First-principles data

DFT (PBEsol) gives the band of the C-C stretch of CH3 bonded to C (one mode per cell) at the reacting site after the step O-MoCl4* + BEt3 → O-MoEtCl3* + BEt2Cl (earlier: MoCl5 binds at O-H and loses Cl as HCl) on hydroxylated (101) face of α-cristobalite SiO₂ with 4.9 OH nm⁻² present as single silanols (in-plane cell area of 1.6 nm²) (remark: such values missed their lab check in r2SCAN+rVV10; the product may have lower forms) a harmonic wavenumber of 982 1/cm.